Eu6Si5C2 [Pmmn] | PBE+U | largest spin moment on one atom 6.760 μB
GeSe [F-43m] | LDA | density of states within about 0.2 eV of the Fermi level 0.287 states/eV per atom | mean Fermi velocity 4.637 10⁵ m/s | energy relative to the Pnma structure 341.9 meV/atom